First-principles data

According to PBEsol on r²SCAN+rVV10 geometries, a freestanding HfO2 membrane with (211) faces and 5 cation layers, derived from the antipolar orthorhombic Pbca polymorph (Miller indices referred to a 10.0 × 5.2 × 5.0 Å cell, 8 H2O adsorbed per 89 Å² surface cell on each side) (remark: the same calculation in r2SCAN+rVV10 missed its lab check) has a surface energy per unit area (mean of both faces, relative to the crystal and free H2O at 0 K) of -0.38 J m-2 and a [E(slab + n H2O) − E(bare slab) − n E(H2O)]/n of -1.173 eV.